| Formula | Symmetry | System | Functional | Mean distance to the nearest neighbour [Å] | Shortest distance from Ga to its first shell of neighbours [Å] | Longest distance from Ga to its first shell of neighbours [Å] |
|---|---|---|---|---|---|---|
| GaAl₂NP₂ | P3m1, #156 | +1% biaxial strain in the (0001) plane, other dimensions held | HSE06 | 2.161 | 1.971 | 1.971 |